Simulation summary

[r2SCAN+rVV10] spinel CdIn2Se4 [Fd-3m]: ΔEf = -0.71 eV per atom
[r2SCAN+D4] IrTe6I3 [R-3c]: ΔEf = -0.21 eV per atom
[r2SCAN+rVV10] SnH2·NH3·H2O [P21]: ΔEf = -0.39 eV per atom
[r²SCAN] Li2Be3Si [P63/mmc]: ΔEf = -0.06 eV per atom
[r²SCAN] Na5NpO6 [C2/m]: ΔEf = -2.27 eV per atom
[r²SCAN] SrICl [Pnma]: ΔEf = -2.42 eV per atom
[r2SCAN+rVV10] Rb2K2ZnSb2 [R-3m]: ΔEf = -0.54 eV per atom
[r²SCAN] defect chalcopyrite CdGa2S4: ΔEf = -0.85 eV per atom
[r²SCAN] Rb2GeBr6 [Fm-3m]: ΔEf = -1.25 eV per atom
[r²SCAN] Mg2Ru2Ge [P4/mbm]: ΔEf = -0.24 eV per atom
[r²SCAN] CaGaAl [Pnma]: ΔEf = -0.48 eV per atom
[PBEsol] Y4BCF [R-3m]: ΔEf = -1.03 eV per atom
[r²SCAN] Ni2PtSi [I4/mcm]: ΔEf = -0.49 eV per atom
[r2SCAN+rVV10] NaPF6 [P6_3]: ΔEf = -2.97 eV per atom
[HSE06] ThOS [P4/nmm]: ΔEf = -3.24 eV per atom
[HSE06] PbTeO3 [R3m]: ΔEf = -1.01 eV per atom
[r²SCAN] CsAg2VO4 [I-42m]: ΔEf = -1.62 eV per atom
[r2SCAN+rVV10] Na4Te3 [I-43d]: ΔEf = -0.78 eV per atom
[r2SCAN+rVV10] RbBiCl2F2 [Cmcm]: ΔEf = -2.23 eV per atom
[r2SCAN+rVV10] Bi4CdTe7 [P-3m1]: ΔEf = -0.30 eV per atom
[r²SCAN] Eu3MgSi2O8 [P21/c]: ΔEf = -3.15 eV per atom
[r²SCAN] Zr3Nb2Si3N [P6_3/mcm]: ΔEf = -1.16 eV per atom
[r²SCAN] Na3PO4 [P2_13]: ΔEf = -2.32 eV per atom [experiment: Na3PO4 (tetragonal, P-421c): formation enthalpy = -1917 kJ/mol (298 K)]
[r2SCAN+rVV10] ordered TlBr0.5Cl0.5 [R-3m]: ΔEf = -1.05 eV per atom